{"formula": "BST 50/50", "sg": "Amm2", "xc": "DFT (r2SCAN)", "remark": "doubtful: it includes the strain energy of another functional's geometry", "formation energy from the elements [eV per atom]": -3.22}
{"formula": "Fe5Ni3", "sg": "Im-3m", "xc": "SCAN", "remark": "doubtful: it includes the strain energy of another functional's geometry", "formation energy from the elements [eV per atom]": -0.04}
{"formula": "WN", "sg": "P63mc", "xc": "DFT (LDA)", "remark": "doubtful: it includes the strain energy of another functional's geometry", "formation energy from the elements [eV per atom]": -0.44, "experiment": "WN (δ, WC-type, P-6m2): formation enthalpy -24.5 kJ/mol (298 K)"}
{"formula": "InB3N4", "sg": "Imm2", "xc": "rVV10", "formation energy from the elements [eV per atom]": -0.11}
{"formula": "Mg2HgCo3O6", "sg": "P3m1", "xc": "DFT-PBE", "formation energy from the elements [eV per atom]": -1.25}
{"formula": "niobia", "sg": "P2/m", "xc": "DFT-PBEsol", "formation energy from the elements [eV per atom]": -2.75, "experiment": "formation enthalpy -1899.5 kJ/mol (α, 298 K)"}
{"formula": "NbPtSe4", "sg": "C2/m", "xc": "DFT (r2SCAN)", "remark": "doubtful: it includes the strain energy of another functional's geometry", "formation energy from the elements [eV per atom]": -0.54}
{"formula": "Sn3TiS5Se3", "sg": "P3m1", "xc": "optB88-vdW", "remark": "doubtful: it includes the strain energy of another functional's geometry", "formation energy from the elements [eV per atom]": -0.69}
{"formula": "ordered Al2S1.5Se1.5", "sg": "P2/m", "xc": "PET-OMat-S (machine-learned potential)", "remark": "doubtful: it includes the strain energy of another functional's geometry", "formation energy from the elements [eV per atom]": -0.87}
{"formula": "WMoSe4", "sg": "P-3m1", "xc": "DFT-PBEsol", "remark": "doubtful: it includes the strain energy of another functional's geometry", "formation energy from the elements [eV per atom]": -0.66}
{"formula": "SnReSe4", "sg": "P2/m", "xc": "rev-vdW-DF2", "formation energy from the elements [eV per atom]": -0.18}
{"formula": "Al3NPAs", "sg": "Cm", "xc": "DFT-PBEsol", "formation energy from the elements [eV per atom]": -0.54}
{"formula": "tetragonal silver tetraiodomercurate(II)", "xc": "PET-OMat-S+D3(BJ) (machine-learned potential)", "formation energy from the elements [eV per atom]": -0.48}
{"formula": "BaCd4La", "sg": "F-43m", "xc": "PET-MAD-S 1.6 (machine-learned potential)", "formation energy from the elements [eV per atom]": -0.33}
{"formula": "Cs4RhCuC4", "sg": "P-3m1", "xc": "PET-OMat-S (machine-learned potential)", "formation energy from the elements [eV per atom]": 0.15}
{"formula": "Ti2Ge", "sg": "R-3m", "xc": "DFT-PBE", "formation energy from the elements [eV per atom]": -0.13}